First-principles data

- a-InGaZnO (In:Ga:Zn = 1:3:6), Ga atom (bonded to 4 O; 3.19 Å from the defect) at an O vacancy holding one H (charge -1; as H on metal; the missing O was bonded to 1 In, 2 Ga and 1 Zn; nearest metals Ga at 1.7 Å, Ga at 1.7 Å, Zn at 1.9 Å, In at 2.6 Å and Ga at 3.2 Å): DFT (r2SCAN) (remark: such values missed their lab check; a learned potential made the glass; metals trap two of the electrons, and in HSE06 such forms are almost never as stable as charge +1) ⁷¹Ga QCC (C_Q) 9.5 MHz, EFG asymmetry parameter η 0.75
- InGaZnO₄ in the amorphous state, Ga atom (bonded to 4 O at 1.81 to 1.85 Å), sample 6, generated by quenching, no defect introduced: LAK on r²SCAN geometries (remark: such values missed their lab check; a learned potential made the glass) ⁷¹Ga QCC (C_Q) 8.2 MHz
- a-InGaZnO (In:Ga:Zn = 5:1:3), Ga atom (bonded to 5 O at 1.84 to 2.06 Å), sample 3, generated by quenching, no defect introduced: r²SCAN with semicore states (remark: such values missed their lab check; a learned potential made the glass) ⁷¹Ga QCC (C_Q) -15.8 MHz
- a-InGaZnO (In:Ga:Zn = 1:2:1), Ga atom (bonded to 5 O at 1.85 to 2.04 Å) (the lower in coupling of 2 such), sample 2, generated by quenching, no defect introduced: r²SCAN with semicore states (remark: such values missed their lab check; a learned potential made the glass) ⁷¹Ga QCC (C_Q) -4.9 MHz
- a-InGaZnO (In:Ga:Zn = 1:4:1), Ga atom (bonded to 4 O; 3.53 Å from the defect) at an O vacancy holding two H (charge 0; as two H on metals; the missing O was bonded to 3 Ga; nearest metals Ga at 1.8 Å, Ga at 2.0 Å, Ga at 2.4 Å, Ga at 2.8 Å and Zn at 3.2 Å): HSE06 on r²SCAN geometries (remark: such values missed their lab check; a learned potential made the glass) ⁷¹Ga QCC (C_Q) 24.8 MHz
- a-InGaZnO (In:Ga:Zn = 2:1:1), Ga atom (bonded to 5 O at 1.87 to 2.02 Å), sample 3, generated by quenching, no defect introduced: HSE06 on r²SCAN geometries (remark: such values missed their lab check; a learned potential made the glass; the sign means little, as η is near 1) ⁷¹Ga QCC (C_Q) 17.4 MHz
- amorphous In-Ga oxide (In:Ga = 3:1), Ga atom (bonded to 5 O at 1.91 to 2.14 Å), defect-free, quenched sample 4: HSE06 on r²SCAN geometries (remark: such values missed their lab check; a learned potential made the glass) ⁷¹Ga QCC (C_Q) 24.0 MHz
- a-Ga-Zn-O (cation ratio Ga:Zn = 2:1), Ga atom (bonded to 4 O; 3.72 Å from the defect) at an O vacancy holding one H (charge +1; as H on metal; the missing O was bonded to 2 Ga and 1 Zn; nearest metals Ga at 1.8 Å, Zn at 2.2 Å, Ga at 2.8 Å, Ga at 3.1 Å and Ga at 3.3 Å): LAK on r²SCAN geometries (remark: such values missed their lab check; a learned potential made the glass; the sign means little, as η is near 1) ⁷¹Ga QCC (C_Q) 21.2 MHz
- amorphous In-Ga-Zn oxide (In:Ga:Zn = 2:1:2), Ga atom (bonded to 4 O; 3.71 Å from the defect) at an O vacancy holding one H (charge +1; as H on metal; the missing O was bonded to 2 In, 1 Ga and 1 Zn; nearest metals Zn at 1.9 Å, In at 2.2 Å, Ga at 2.4 Å, In at 2.6 Å and Zn at 3.1 Å): DFT (r2SCAN) (remark: such values missed their lab check; a learned potential made the glass) ⁷¹Ga QCC (C_Q) 10.0 MHz, EFG asymmetry parameter η 0.78
- a-In-Ga-O (cation ratio In:Ga = 1:1), Ga atom (bonded to 4 O; 2.87 Å from the defect) at interstitial H (charge +1; as a hydroxyl; nearest metals Ga at 2.4 Å, In at 2.6 Å, Ga at 2.9 Å, In at 3.0 Å and In at 3.2 Å): HSE06 on r²SCAN geometries (remark: such values missed their lab check; a learned potential made the glass) ⁷¹Ga QCC (C_Q) 12.3 MHz
- a-InGaZnO (In:Ga:Zn = 1:3:2), Ga atom (bonded to 4 O at 1.82 to 1.86 Å) (the highest in coupling of 3 such), sample 7, generated by quenching, no defect introduced: r²SCAN with semicore states (remark: such values missed their lab check; a learned potential made the glass) ⁷¹Ga QCC (C_Q) 12.0 MHz
- a-InGaZnO (In:Ga:Zn = 3:1:1), Ga atom (bonded to 4 O; to 5 O without the defect; 2.51 Å from the defect) at an O vacancy (charge +2; the missing O was bonded to 2 In, 1 Ga and 1 Zn; nearest metals Zn at 2.1 Å, In at 2.4 Å, Ga at 2.5 Å, In at 2.7 Å and Zn at 3.3 Å): HSE06 on r²SCAN geometries (remark: such values missed their lab check; a learned potential made the glass; includes a lasting rearrangement of the glass) ⁷¹Ga QCC (C_Q) 17.0 MHz
- a-Ga-Zn-O (cation ratio Ga:Zn = 1:2), Ga atom (bonded to 4 O; 2.63 Å from the defect) at interstitial H (charge -1; as H on metal; nearest metals Zn at 1.7 Å, Zn at 1.7 Å, Zn at 2.6 Å, Ga at 2.6 Å and Zn at 3.4 Å): DFT (r2SCAN) (remark: such values missed their lab check; a learned potential made the glass; usually not the lowest form at this charge) ⁷¹Ga QCC (C_Q) -8.3 MHz, EFG asymmetry parameter η 0.57
- a-InGaZnO (In:Ga:Zn = 2:2:1), Ga atom (bonded to 4 O at 1.82 to 1.90 Å) (the lower in coupling of 2 such), sample 4, generated by quenching, no defect introduced: HSE06 on r²SCAN geometries (remark: such values missed their lab check; a learned potential made the glass) ⁷¹Ga QCC (C_Q) -18.3 MHz
- a-InGaZnO (In:Ga:Zn = 10:1:1), Ga atom (bonded to 4 O; 3.90 Å from the defect) at interstitial H (charge +1; as a hydroxyl; nearest metals In at 2.5 Å, In at 2.6 Å, Zn at 2.8 Å, In at 3.1 Å and Ga at 3.3 Å): DFT (r2SCAN) (remark: such values missed their lab check; a learned potential made the glass) ⁷¹Ga QCC (C_Q) -19.1 MHz, EFG asymmetry parameter η 0.30
- a-In-Ga-O (cation ratio In:Ga = 1:5), Ga atom (bonded to 5 O at 1.83 to 2.04 Å), sample 1, generated by quenching, no defect introduced: HSE06 on r²SCAN geometries (remark: such values missed their lab check; a learned potential made the glass) ⁷¹Ga QCC (C_Q) -25.9 MHz